Calculated properties

r2SCAN+U shifted to the HSE06 gap predicts that MgFeVP₄O₁₄ (space group P1, #1) has a refractive index at long wavelengths of 1.68, an electronic permittivity of 2.81, a refractive index at 589 nm of 1.70, a birefringence at long wavelengths of 0.069, a birefringence at 589 nm of 0.080 and a Abbe number of 28.
r2SCAN+U shifted to the HSE06 gap gives NaFeGe2O6 (space group C2/c) a refractive index at long wavelengths of 1.84, an electronic permittivity of 3.37, a refractive index at 589 nm of 1.88, a birefringence at long wavelengths of 0.061, a birefringence at 589 nm of 0.071 and a Abbe number of 27.
r2SCAN+rVV10 shifted to the HSE06 gap gives Ba4BiPO (space group I4mm) a refractive index at long wavelengths of 2.83, an electronic permittivity of 8.00, a refractive index at 589 nm of 3.36, a birefringence at long wavelengths of 0.052, a birefringence at 589 nm of 0.353 and an onset of direct absorption at 1 per μm of 1.14 eV.
r2SCAN shifted to the HSE06 gap + spin-orbit coupling predicts that YbBPO₅ (space group P3₂21, #154) has a refractive index at long wavelengths of 1.71, an electronic permittivity of 2.93, a refractive index at 589 nm of 1.74, a birefringence at long wavelengths of 0.012, a birefringence at 589 nm of 0.012 and a Abbe number of 35.
r2SCAN+rVV10 shifted to the HSE06 gap gives K3GdP2 (space group Ibam) a refractive index at long wavelengths of 2.31, an electronic permittivity of 5.36, a refractive index at 589 nm of 2.75, a birefringence at long wavelengths of 0.185, a birefringence at 589 nm of 0.264 and an onset of direct absorption at 1 per μm of 2.16 eV.
r2SCAN+rVV10 shifted to the HSE06 gap gives CeCaTl₂S₄ (space group P2/m, #10) a refractive index at long wavelengths of 2.62, an electronic permittivity of 6.87, a refractive index at 589 nm of 3.00, a birefringence at long wavelengths of 0.177, a birefringence at 589 nm of 0.313 and an onset of direct absorption at 1 per μm of 1.95 eV.
r2SCAN+rVV10 shifted to the HSE06 gap predicts that C₈H₁₂I₂N₄Se₂ (space group P1̄, #2) has a refractive index at long wavelengths of 2.01, an electronic permittivity of 4.03, a refractive index at 589 nm of 2.17, a birefringence at long wavelengths of 0.330, a birefringence at 589 nm of 0.582 and an onset of direct absorption at 1 per μm of 3.05 eV.
r2SCAN shifted to the HSE06 gap gives GeRuTe (space group P2₁/c, #14) a refractive index at long wavelengths of 4.32, an electronic permittivity of 18.7, a refractive index at 589 nm of 4.64, a birefringence at long wavelengths of 0.608, a birefringence at 589 nm of 0.741 and an onset of direct absorption at 1 per μm of 1.19 eV.